First-principles data

crystal & system & theory & remark & Al Bader charge (ground state) [e] & Bader charge of Al with the core hole (hole charge included) [e] \\
\hline
α-Al2O3(1-102) after hydroxylation, with 4.1 OH/nm² in terminal and 4.1 OH/nm² in bridging positions & surface Al atom (bonded to 5 O, and to Cl of the adsorbate; 1.6 Å below the adsorbate-free surface's top heavy atom) beside reacted HCl (split into Cl (on Al) and H (on O)), θ = 0.82 nm⁻² & r²SCAN on r²SCAN+rVV10 geometries & other products may be lower & 2.50 & 2.88 \\
bare Al(111) & surface Al atom (bonded to 9 Al, and to Mo of the adsorbate; 0.1 Å below the adsorbate-free surface's top heavy atom) beside intact adsorbed MoCl5, coverage 0.91 per nm² & r²SCAN on r²SCAN+rVV10 geometries & may be in another magnetic state & -0.30 & -1.73 \\